When the potassium titanium chloride K3TiCl7 (space group Cm, #8) is calculated with r²SCAN+rVV10, the hull distance is 76 meV per atom, the cohesion energy is 3.63 eV/atom and the mass density is 2.20 g/cc.
When the lithium cerium arsenide Li3CeAs2 (space group P-3m1, #164) is calculated with DFT-r2SCAN, the hull distance is 0.0 meV per atom, the cohesion energy is 3.56 eV/atom and the mass density is 4.56 g/cc.